First-principles data

According to transition-state theory on optB88-vdW//r2SCAN+rVV10, the reaction Ru(tmm)(CO)3 → Ru(tmm)(CO)2* + CO (Ru(tmm)(CO)3 = tricarbonyl(trimethylenemethane)ruthenium) at a full inhibitor layer of butyltrihydroxysilane (bound by Si(nBu)(OH)3 + H* → SiC4H11O2* + H2O; 2.8 per nm²) on amorphous SiO2 surface with an OH density of 4.1 nm⁻² (1.45 nm² cell, gas at 10 Pa) (remark: not checked against measurements; from a constrained structure, not a true saddle; one patch of a glass that a learned potential made; the slab has a lower form; with estimated vibrations) has a log10 of the surface reaction rate constant relative to the adsorbed state, k in s⁻¹, T = 250 °C of -21.0. At the transition-state theory on rev-vdW-DF2//r2SCAN+rVV10 level, the reaction Ru(tmm)(CO)3 → Ru(tmm)(CO)2* + CO (Ru(tmm)(CO)3 = tricarbonyl(trimethylenemethane)ruthenium) at a full inhibitor layer of acetylacetone (enol) (bound by Hacac + NH2* → C5H7O2* + NH3; 3.4 per nm²), less one molecule per cell, on non-crystalline Si3N4 with 4.3 surface NH2 and 4.3 surface NH per square nanometer (1.16 nm² cell, gas at 10 Pa) (remark: not checked against measurements; from a constrained structure, not a true saddle; its edge-sharing tetrahedra may be unusually reactive; one patch of a glass that a learned potential made; the slab has a lower form; with estimated vibrations) shows a log10 of the surface reaction rate constant relative to the adsorbed state, k in s⁻¹, T = 250 °C of -4.8.